Simulation summary

crystal & space group & system & theory & remark & log10 of the vacancy concentration per host atom required to trap 50% of the B at 100 °C & log10 of the vacancy concentration per host atom required to trap 50% of the B at 400 °C & log10 of the vacancy concentration per host atom required to trap 50% of the B at 800 °C \\
\hline
Ti2AlC & P63/mmc & B trapped at a vacancy of Al & PBEsol on rescaled r²SCAN geometries & not checked against measurements & -13.8 & -8.3 & -5.8 \\
nickel monoaluminide & Pm$\bar{3}$m & V_Ni–B complex & r2SCAN meta-GGA & not checked against measurements & -19.1 & -11.0 & -7.2 \\
cobalt & Fm$\bar{3}$m & vacancy-trapped boron, FM spin configuration & r²SCAN on rescaled RPBE geometries & not checked against measurements; this functional tends to overestimate metals' moments & -24.1 & -14.3 & -9.8 \\
Ni3Si & Pm-3m & B trapped at a vacancy of Ni & r²SCAN+rVV10 on rescaled r²SCAN geometries & not checked against measurements & -24.2 & -14.2 & -9.6 \\
titanium trialuminide & I4/mmm & V_Ti–B complex & r²SCAN+rVV10 on rescaled r²SCAN geometries & not checked against measurements; a site further from the vacancy may bind it more & -3.6 & -2.7 & -2.3 \\
nickel monosilicide & Pnma & V_Ni–B complex & RPBE on rescaled r²SCAN geometries & not checked against measurements & -14.7 & -8.2 & -5.2 \\
rhodium silicide & Pnma & V_Si–B complex & r2SCAN meta-GGA & not checked against measurements & -33.9 & -19.1 & -12.3 \\